BaZrTe6 (barium zirconium telluride) (Amm2), neutral Te_i defect, relative to the pure elements, supercell of 32 atoms by SevenNet-0 (machine-learned potential) (remark: doubtful: it includes the strain energy of another functional's geometry) => E_form 1.54 eV
Al4SbAs2P (P-42m) by SCAN (remark: doubtful: it includes the strain energy of another functional's geometry) => alloy formation enthalpy from the P-43m parent compounds Al4Sb3P and Al4As3P 23.43 meV atom⁻¹
B2 AgY, neutral Vac_Ag defect, 32-site supercell, μ_Y at the Y-rich limit by PET-OMat-S (machine-learned potential) => E_form 0.81 eV
Ru2Rh intermetallic (C2/m), (001) surface plane, slab thickness = 12.3 Å by SevenNet-0 (machine-learned potential) => γ_surf 2.28 J/m^2
SnO2 (tin oxide) (I4/m), neutral Li_i defect, 36 atoms per supercell by DFT-PBEsol => largest host-atom relaxation distance 0.120 Å
ScInN2 (scandium indium nitride) (P3m1), (11-20) surface plane, slab thickness = 3.5 Å by optB88-vdW => ionization potential 4.75 eV
TlIn2P3 (thallium indium phosphide) (P3m1), (11-20) surface plane, slab thickness = 4.2 Å by HSEsol => calculated band-gap energy 2.17 eV
Ge4SnC3 (P3m1), neutral Vac_Sn defect, 32 atoms per supercell by DFT-PBE (remark: doubtful) => density of states N(E) averaged over approximately EF ± 0.4 eV 0.214 states/eV per atom